Calculated properties

| crystal | symmetry | system | theory | remark | result |
|---|---|---|---|---|---|
| Y2Sc2Cu4O4Te3Se | I4mm | - | SevenNet-0 (machine-learned potential) | - | formation energy -1.80 eV/atom |
| tetragonal Al8CoNiPt2Ru4 | No. 139 | - | OFR2 | doubtful: it includes the strain energy of another functional's geometry | ΔH_mix relative to Ru2PtCoAl4 (P4/mmm) and Ru2PtNiAl4 (P4/mmm) -5.187 meV atom⁻¹ |
| YbPt3 | Pm-3m | Ir substituting for Pt, 1 in 24 | r2SCAN | doubtful: it includes the strain energy of another functional's geometry | substitutional energy 1.01 eV |
| hexagonal Ga3IrY2 | No. 194 | (10-10) surface plane, 4.7 Å slab | HSE06 | doubtful: it includes the strain energy of another functional's geometry | surface energy σ 1.24 J/m2 |
| rhombohedral AuGa2La | No. 166 | Ge substitutional on Ga, site fraction 1/16 | r2SCAN+SOC | doubtful: it includes the strain energy of another functional's geometry | substitutional energy 0.03 eV |
| lacroixite (AlFNaO4P) | - | neutral F vacancy, simulation box of 48 atoms | TM | - | net spin magnetic moment per cell 1 μ_B; largest single-site spin moment (m_max) 0.070 μ_B |
| rhombohedral CuGa4Ir2Sr | No. 166 | - | vdW-DF-cx | - | average DOS within approximately ±0.2 eV of the Fermi level 0.452 states/eV per atom |
| orthorhombic Co3TaTi2 | No. 74 | - | r2SCAN | - | average volume per atom 13.1 Å3/atom |
| tetragonal HfPt6Sc | No. 123 | neutral Pt vacancy (next to 4 Hf and 8 Pt), simulation box of 32 atoms | r2SCAN | doubtful | average DOS within approximately ±0.4 eV of the Fermi level 0.412 states/eV per atom |
| rhombohedral AlCu7 | No. 166 | - | PBEsol | - | calculated bandgap energy 0.00 eV |
| GaAlPAs | Pmm2 | - | r2SCAN | - | lattice constant a 3.937 Å; cell parameter along the b axis 3.937 Å; c-axis length 5.562 Å |
| cubic AlRu2W | No. 225 | neutral Ru on the Al site, simulation box of 32 atoms | HSE06 | - | average DOS within approximately ±0.4 eV of the Fermi level 0.665 states/eV per atom |
| tetragonal Co4RhTi5 | No. 123 | (101) surface plane, 11.5 Å slab | PBEsol | doubtful | average DOS within approximately ±0.2 eV of the Fermi level 1.030 states/eV per atom; largest single-site spin moment (m_max) 0.684 μ_B |
| monoclinic In2NO2PZn2 | No. 6 | - | SevenNet-l3i5 (machine-learned potential) | - | Hill shear modulus 29.14 GPa; Young's modulus (Voigt–Reuss–Hill average) 79.03 GPa; maximum zone-centre vibrational frequency of the computational cell 472.6 cm^-1; ΔH_mix relative to ZnInNO (Pmc21) and ZnInPO (Pmc21) 49.93 meV atom⁻¹; ν (Hill average) 0.356; polycrystalline P-wave velocity 4.829 km/s |
| orthorhombic Ag2Cs2HfSe4 | No. 21 | Ti substitutional on Hf, site fraction 1/4 | HSE06 | - | calculated widest DOS gap near the Fermi level E_F 2.642 eV; calculated gap between the highest occupied and lowest unoccupied levels 2.642 eV |
| tetragonal AlPt3 | No. 127 | As substitutional on Al, site fraction 1/8 | SG4 | - | average DOS within approximately ±0.4 eV of the Fermi level 0.511 states/eV per atom |
| monoclinic Co2Ir6RhTi3 | No. 10 | - | r2SCAN | doubtful: two programs disagree under PBEsol | lattice constant a 5.345 Å; c-axis length 8.381 Å |
| Pd3Pb2Te2 | Pmmn | - | r2SCAN | - | average DOS within approximately ±0.4 eV of the Fermi level 0.306 states/eV per atom |
| monoclinic Br2H4MgO2 | No. 12 | - | PBEsol | - | lattice constant a 9.277 Å; c-axis length 3.879 Å |
| Ta2NbVN4 | P-6m2 | Fe substituting for V, 1 in 4 | r2SCAN+rVV10 | doubtful: the moment doesn't fit the electron count, so bands are partly filled on this k-mesh | net spin magnetic moment per cell 2.875 μ_B; largest single-site spin moment (m_max) 3.185 μ_B |
| tetragonal CuGaNSr | No. 129 | (100) surface plane, 15.0 Å slab | PET-OMat-S (machine-learned potential) | - | surface energy σ 0.85 J/m2 |
| monoclinic Ga5HfMn2 | No. 12 | Ta substitutional on Hf, site fraction 1/4 | PBEsol+DMFT | - | maximum long-time d-shell magnetic moment in the paramagnetic phase 2.767 μ_B; largest instantaneous d-shell moment m_inst 3.117 μ_B |
| monoclinic S3TeW2 | No. 10 | - | rVV10 | without LO-TO splitting | ω_max(Γ) 397 cm^-1 |
| SrMgPdZn | R3m | Ca substituting for Sr, 1 in 13 | PET-OMAD-S (machine-learned potential) | - | substitutional energy 0.05 eV |